Relaxed structures from a DFT study of the gas-phase protolysis Al(N(CH3)2)3 + N2H4 → Al(N(CH3)2)2(NH2NH) + HN(CH3)2

They can include metastable forms and fragments. Learned potentials proposed many of the starting structures.

A free molecule (1 Al, 4 C, 15 H and 4 N atoms, singlet), relaxed in ωB97X-D3(BJ):
24
pbc="F F F"
Al -0.326 -0.393 -0.291
C 1.124 0.4 -2.594
H 1.938 -0.197 -3.053
H 1.28 1.454 -2.905
H 0.18 0.053 -3.044
N 1.092 0.253 -1.156
C 2.344 0.622 -0.533
H 2.587 1.695 -0.677
H 2.315 0.429 0.55
H 3.194 0.042 -0.948
C 0.084 0.99 2.183
H -0.707 1.539 2.734
H 0.55 1.701 1.483
H 0.855 0.703 2.929
N -0.451 -0.154 1.476
C -1.131 -1.076 2.359
H -1.542 -1.926 1.79
H -0.454 -1.491 3.133
H -1.974 -0.594 2.897
N -1.467 -1.518 -1.132
H -2.135 -2.262 -1.009
N -2.104 -0.207 -1.271
H -2.33 0.013 -2.235
H -2.921 -0.075 -0.683

The products' complex (1 Al, 6 C, 22 H and 5 N atoms, singlet), relaxed in ωB97X-D3(BJ):
34
pbc="F F F"
Al 0.273 -0.153 -0.394
C -1.321 -0.336 2.123
H -1.506 0.748 2.128
H -2.121 -0.833 2.698
H -0.35 -0.526 2.596
N -1.284 -0.815 0.735
C -2.581 -0.672 0.059
H -3.391 -1.151 0.635
H -2.516 -1.136 -0.934
H -2.809 0.396 -0.067
C 2.772 -0.782 0.852
H 2.902 -1.273 1.841
H 2.691 -1.577 0.093
H 3.714 -0.23 0.647
N 1.611 0.076 0.811
C 1.703 1.152 1.767
H 0.812 1.799 1.724
H 2.585 1.804 1.59
H 1.791 0.784 2.813
C -1.202 1.281 -2.396
H -0.772 1.63 -3.358
H -1.569 0.257 -2.563
H -2.081 1.93 -2.191
N -0.225 1.309 -1.331
C 0.387 2.612 -1.2
H 0.836 2.955 -2.157
H -0.341 3.395 -0.895
H 1.192 2.594 -0.452
N 0.303 -1.705 -1.37
H 0.816 -1.843 -2.23
H -1.018 -1.807 0.71
N 0.11 -2.928 -0.652
H -0.407 -3.591 -1.221
H 0.996 -3.364 -0.409

The reactants' complex (1 Al, 6 C, 22 H and 5 N atoms, singlet), relaxed in ωB97X-D3(BJ):
34
pbc="F F F"
Al 0.094 0.048 -0.036
C -1.134 -1.561 2.001
H -1.876 -1.323 2.794
H -1.242 -2.645 1.788
H -0.128 -1.421 2.436
N -1.304 -0.74 0.823
C -2.596 -0.932 0.198
H -2.767 -1.986 -0.105
H -2.679 -0.309 -0.706
H -3.432 -0.655 0.875
C 2.884 -0.254 -0.5
H 3.235 -0.639 -1.482
H 2.757 0.836 -0.618
H 3.715 -0.419 0.219
N 1.65 -0.872 -0.071
C 1.758 -2.31 0.023
H 0.792 -2.753 0.313
H 2.51 -2.627 0.775
H 2.057 -2.774 -0.941
C 0.238 0.807 -2.784
H 0.732 1.688 -3.246
H 0.978 -0.008 -2.749
H -0.57 0.494 -3.48
N -0.257 1.098 -1.458
C -1.241 2.157 -1.452
H -0.833 3.107 -1.858
H -2.136 1.912 -2.063
H -1.591 2.364 -0.427
N 0.537 1.448 1.429
H 0.976 2.258 1
H 1.221 0.992 2.029
N -0.633 1.877 2.13
H -0.42 2.036 3.108
H -1.294 1.105 2.038
